DFT results

compound, space group, functional, remark, highest optical phonon frequency at Γ [cm-1]
HfAuCoZn, F-43m, PET-OMat-S (machine-learned potential), not the ground state; without LO-TO splitting, 154
Sn₂As₂Te₅, "Cm, no. 8", PET-OMat-S (machine-learned potential), without LO-TO splitting, 172
PtIr₂Ti₃, "P4/mmm, no. 123", PET-OMAD-S (machine-learned potential), without LO-TO splitting, 296
Co₃ScB, "Pm3̄m, no. 221", DFT-PBEsol, without LO-TO splitting, 703